Calculated properties

Task: estimate the DFT (r2SCAN) result for FeP2RbZn (space group I-4m2, #119).
Answer: mass density 4.07 g cm⁻³, formation energy ΔEcp relative to the most competing phases 46 meV per atom and atomization energy per atom 3.20 eV per atom

Q: What does HSE06+D3 give for PdPt2S6 (space group P-31m, #162)?
A: The mass density is 7.65 g cm⁻³ and the formation energy ΔEcp relative to the most competing phases is 64 meV per atom.

Q: What does r2SCAN+U give for NaVF6 (space group R-3)?
A: The mass density is 2.74 g cm⁻³ and the formation energy ΔEcp relative to the most competing phases is -101 meV per atom.

Q: What does DFT (r2SCAN) give for Cs3F6Y (space group R-3c, #167)?
A: The mass density is 3.97 g cm⁻³, the formation energy ΔEcp relative to the most competing phases is 12 meV per atom and the atomization energy per atom is 4.70 eV per atom.

Task: estimate the DFT (r2SCAN) result for AsClHfO4 (space group P2_1/m, #11).
Answer: mass density 5.97 g cm⁻³ and atomization energy per atom 5.38 eV per atom

Q: What does DFT (r2SCAN) give for CCrGaMn (space group R3m, #160)?
A: The mass density is 6.68 g cm⁻³, the formation energy ΔEcp relative to the most competing phases is 44 meV per atom, the atomization energy per atom is 4.39 eV per atom and the density of states at the Fermi level is 0.30 per eV per atom.

Q: What does DFT-PBE give for AlPt4Sc3 (space group P6_3/mmc, #194)?
A: The mass density is 10.10 g cm⁻³, the formation energy ΔEcp relative to the most competing phases is 266 meV per atom, the atomization energy per atom is 5.65 eV per atom and the density of states at the Fermi level is 0.76 per eV per atom.

Task: estimate the DFT (r2SCAN) result for AsCoPd (space group P4/nmm, #129).
Answer: mass density 9.71 g cm⁻³, atomization energy per atom 4.18 eV per atom and density of states at the Fermi level 0.188 per eV per atom

When V2O5 (shcherbinaite, Pmmn) is measured, the density is 3.36 g/cm³ (synthetic).
Task: estimate the r2SCAN+U result for vanadium pentoxide (space group Cc, #9).
Answer: mass density 3.21 g cm⁻³ and formation energy ΔEcp relative to the most competing phases 12 meV per atom

Q: What does DFT (r2SCAN) give for AlBN2 (space group I-42d, #122)?
A: The mass density is 3.43 g cm⁻³, the formation energy ΔEcp relative to the most competing phases is 275 meV per atom and the atomization energy per atom is 6.07 eV per atom.

Q: What does DFT (r2SCAN) give for ScSiTi (space group P4/nmm, #129)?
A: The mass density is 3.68 g cm⁻³, the formation energy ΔEcp relative to the most competing phases is -21 meV per atom, the atomization energy per atom is 5.20 eV per atom and the density of states at the Fermi level is 0.60 per eV per atom.

Q: What does DFT-PBE give for TiIrP (space group Pnma)?
A: The mass density is 10.68 g cm⁻³, the formation energy ΔEcp relative to the most competing phases is -94 meV per atom, the atomization energy per atom is 6.42 eV per atom and the density of states at the Fermi level is 0.24 per eV per atom.

Q: What does r2SCAN+rVV10 give for B2Be7C2Si (space group P-4m2, #115)?
A: The mass density is 2.48 g cm⁻³ and the atomization energy per atom is 5.13 eV per atom.

Task: estimate the r2SCAN+rVV10 result for CsSrInSe3 (space group Cmcm).
Answer: mass density 4.55 g cm⁻³ and atomization energy per atom 3.76 eV per atom

When Na2B4O7 (amorphous) is measured, the density is 2.367 g/cm³.
Q: What does DFT-PBE give for sodium tetraborate (space group P312, #149)?
A: The mass density is 2.64 g cm⁻³, the formation energy ΔEcp relative to the most competing phases is 34 meV per atom and the atomization energy per atom is 6.10 eV per atom.

Task: estimate the DFT (r2SCAN) result for cobalt dioxide (space group I-42d, #122).
Answer: mass density 2.67 g cm⁻³ and atomization energy per atom 4.33 eV per atom